{"compound": "monoclinic HfPtS2Se2", "space_group": "P2/m, No. 10", "method": "rev-vdW-DF2", "enthalpy of formation [eV atom⁻¹]": -0.98}
{"compound": "AgLiTa2O6", "space_group": "Cmmm", "method": "PBE", "enthalpy of formation [eV atom⁻¹]": -2.31}
{"compound": "PbSrTi2O6", "space_group": "P4mm", "method": "PBE", "enthalpy of formation [eV atom⁻¹]": -2.74}
{"compound": "Na6GeWO8", "space_group": "P2", "method": "PBEsol", "enthalpy of formation [eV atom⁻¹]": -1.89}
{"compound": "tetragonal Co2NiIn", "space_group": "I4/mmm, No. 139", "method": "rSCAN", "remark": "doubtful: it includes the strain energy of another functional's geometry", "enthalpy of formation [eV atom⁻¹]": 0.13}
{"compound": "cubic K2SnCl6", "space_group": "Fm-3m", "method": "r2SCAN", "enthalpy of formation [eV atom⁻¹]": -1.70, "measured": "formation enthalpy = -1518 kJ/mol (single crystal, 298 K)"}
{"compound": "trigonal ReMoS3Se", "space_group": "P3m1, No. 156", "method": "r2SCAN+rVV10", "remark": "doubtful: it includes the strain energy of another functional's geometry", "enthalpy of formation [eV atom⁻¹]": -0.65}
{"compound": "orthorhombic TiTaSiGe", "space_group": "Pmn21, No. 31", "method": "PBE", "enthalpy of formation [eV atom⁻¹]": -0.33}
{"compound": "SiSb2", "space_group": "Pa-3", "method": "PBE+D3", "enthalpy of formation [eV atom⁻¹]": 0.25}
{"compound": "TaN", "space_group": "P63mc", "method": "PBE", "remark": "doubtful: it includes the strain energy of another functional's geometry", "enthalpy of formation [eV atom⁻¹]": -0.95, "measured": "TaN (phase not stated): formation enthalpy = -251 kJ/mol (single crystal, 298 K)"}
{"compound": "tetragonal K2Na2OI2", "space_group": "I4/mmm, No. 139", "method": "PBE+D3(BJ)", "remark": "doubtful: it includes the strain energy of another functional's geometry", "enthalpy of formation [eV atom⁻¹]": -1.44}
{"compound": "MgZnO2", "space_group": "P3m1", "system": "P3m1 order with 33% unlike pairs", "method": "PBE", "enthalpy of formation [eV atom⁻¹]": -2.02}
{"compound": "monoclinic ordered YSc0.5Al0.5N2", "space_group": "P2/m, No. 10", "method": "PET-OMAD-S (machine-learned potential)", "enthalpy of formation [eV atom⁻¹]": -1.64}
{"compound": "trigonal LaGaAlSb3", "space_group": "P3m1, No. 156", "method": "PBE+D3(BJ)", "remark": "doubtful: it includes the strain energy of another functional's geometry", "enthalpy of formation [eV atom⁻¹]": -0.17}
{"compound": "monoclinic ZnSn2GeO4", "space_group": "Cm, No. 8", "method": "rev-vdW-DF2", "enthalpy of formation [eV atom⁻¹]": -1.34}
{"compound": "tetragonal WNbC2", "space_group": "P4/mmm, No. 123", "method": "PET-OMat-S (machine-learned potential)", "enthalpy of formation [eV atom⁻¹]": -0.12}